Computed values

According to HSE12+SOC, orthorhombic Au₂Cu₃NiGa₂ (space group Amm2) (same cell size and shape as Au₂Cu₃NiSn₂) has a calculated band-gap energy of 0.00 eV.